Crystal	Space group	System	Theory	Remark	Result
Ru24Mo36N40 as a non-crystalline solid	-	melt-quench model	DFT (PBEsol)	a learned potential made the glass	density 8.84 g/cm³
N on O's site with added H near the interface of amorphous Al2O3 on amorphous InGa3Zn2O8	-	0.2 Å into the amorphous InGa3Zn2O8 from interface 1	HISS	one site in one model; the passivant doesn't stay bonded at the defect; includes a wider rearrangement of the stack; an unsure charge correction; its depth differs with its charge; the same calculation in HSE06 missed its lab check	transition level above valence band of amorphous InGa3Zn2O8 (+6/+4) 2.22 eV
Pbcn-phase HfO2 with Si and Sn substituting 6.25% and 6.25% of the cations, respectively	-	cell and ions relaxed to zero stress, single Hf28Si2Sn2O64 SQS cell	DFT (r2SCAN)	not checked against measurements; the polar phase is strongly distorted	energy relative to the polar Pca21 phase -15.9 meV per formula unit
a-Ga-Zn-O (cation ratio Ga:Zn = 1:2)	-	O atom (bonded to 2 Ga and 1 Zn; 3.05 Å from the defect) at an O vacancy (charge +2; the missing O was bonded to 3 Zn; nearest metals Zn at 1.8 Å, Zn at 1.9 Å, Ga at 3.0 Å, Ga at 3.1 Å and Ga at 3.2 Å)	HSE06 on r²SCAN geometries	such values missed their lab check; a learned potential made the glass; includes a lasting rearrangement of the glass	quadrupole coupling C_Q of ¹⁷O 5.94 MHz
α-Al2O3	R-3c	Y on Al's site next to interstitial O, charge +1, spin 1/2, about C1 symmetry, nucleus: O with 3 Al at 1.85 to 1.98 Å and 1 Y at 2.31 Å, 3.34 Å from the atom with the most spin	hybrid DFT (HSE06)	-	isotropic ¹⁷O hyperfine coupling a -12.5 MHz; axial ¹⁷O hyperfine coupling b (A∥ = a + 2b) -8.23 MHz; quadrupole coupling eQVzz/h of ¹⁷O 2.51 MHz; field-gradient asymmetry η 0.87; net spin on the atom (in its Voronoi cell) 0.046 electrons; net s spin on the atom (in its PAW sphere) 0.002 electrons
rhombohedral LaAlO3	#167	complex of fluorine incorporated on the oxygen sublattice and strontium incorporated on the lanthanum sublattice, charge 0, atom: Sr with 1 F at 2.54 Å, 11 O at 2.61 to 2.83 Å and 2 Al at 3.22 Å, part of the defect	PBEsol ΔSCF on r²SCAN geometries	such values missed their lab check, which had only other elements	core-level Sr 3d binding-energy shift (relative to Sr on La's site at charge -1) 0.28 eV
amorphous Ga-Zn oxide (Ga:Zn = 2:1)	-	Ga atom (bonded to 4 O at 1.81 to 1.85 Å), defect-free, quenched sample 5	DFT (r2SCAN)	such values missed their lab check; a learned potential made the glass	quadrupole coupling C_Q of ⁷¹Ga 6.1 MHz; field-gradient asymmetry η 0.88
zinc-blende ZnS	-	complex of tin incorporated on the zinc sublattice and a zinc-site vacancy, in the lowest-energy configuration along its migration path	hybrid DFT (HSE06)	a rival form or path lies close; not checked against measurements	relaxation volume (charge 0) 3.8 Å³